Formula  Symmetry  System  Method  Result
Li2InPb  #225  -  SevenNet-l3i5 (machine-learned potential)  volume 21 Å³ per atom
NiAuAg6In4  Cm  -2% biaxial strain in the (010) plane  r²SCAN  near-Fermi-level density of states (DOS, window half-width ≈ 0.4 eV) 0.334 states/eV per atom; energy difference ΔE with respect to the unstrained lattice 6.580 meV atom⁻¹; direction-averaged in-plane stress σ_ip (positive for tension) -3.082 GPa
MgAgCu  #74  -  EAM (force field)  VRH shear modulus G 27.47 GPa; Hill Young's modulus E_H 74.11 GPa
ordered LiCl0.75Br0.25  #166  -  GGA-PBE  volume 18 Å³ per atom